NaO2Ti (R3m), point defect V_Ti (q = 0), calculated in a cell of 28 atoms; r2SCAN+D3(BJ) (remark: doubtful: the average over energy may be far from the value at the Fermi level itself, and can even change the other way); density of states within about 0.4 eV of the Fermi level: 0.337 states/eV per atom
NbS8VW2 (Pmm2), neutral vanadium on the W site (site 2 of 2), calculated in a cell of 24 atoms; GGA-PBE; density of states within about 0.4 eV of the Fermi level: 0.412 states/eV per atom; spin polarisation near the Fermi level: -11.23 %; net spin moment of the cell: 2.76 μB; largest spin moment on one atom: 1.050 μB
AgAsIP (Pmm2), point defect Si_As, site fraction 1/8; r2SCAN+rVV10; density of states within about 0.4 eV of the Fermi level: 0.315 states/eV per atom
Ga4C (R-3m); PBE+D3; density of states within about 0.4 eV of the Fermi level: 0.298 states/eV per atom
Ag3Au (P-6m2), point defect Pt_Au, 11.1% Pt doping; GGA-PBEsol; density of states within about 0.4 eV of the Fermi level: 0.306 states/eV per atom
Mo3N7W4 (P-6m2), point defect Nb_Mo (site 2 of 2), 11.1% Nb doping; RPBE; density of states within about 0.4 eV of the Fermi level: 0.534 states/eV per atom
AsGePZn (R3m); GGA-PBE; density of states within about 0.4 eV of the Fermi level: 0.245 states/eV per atom
AlC4Hf2Ti (Pmmm), point defect Hf_Ti (q = 0), calculated in a cell of 32 atoms; GGA-PBE; density of states within about 0.4 eV of the Fermi level: 0.290 states/eV per atom
hcp Pd, point defect V_Pd (q = 0), calculated in a cell of 36 atoms; GGA-PBEsol (remark: doubtful); density of states within about 0.4 eV of the Fermi level: 1.681 states/eV per atom
NiAs-type CrTe (P63/mmc), Br substituting for Te, 5.56% Br; r²SCAN; density of states within about 0.4 eV of the Fermi level: 0.408 states/eV per atom; spin polarisation near the Fermi level: 98.28 %; net spin moment of the cell: 73 μB; largest spin moment on one atom: 3.918 μB
AsIn3NP (P3m1), point defect O_N, site fraction 1/4; GGA-PBE; density of states within about 0.4 eV of the Fermi level: 0.117 states/eV per atom
CHfNW (P3m1); GGA-PBE; density of states within about 0.4 eV of the Fermi level: 0.386 states/eV per atom